* La2Ge2Si [C2/m]: r2SCAN meta-GGA ⟨q_Bader⟩(La) 1.39 e, ⟨q_Bader⟩(Ge) -1.09 e, ⟨q_Bader⟩(Si) -0.61 e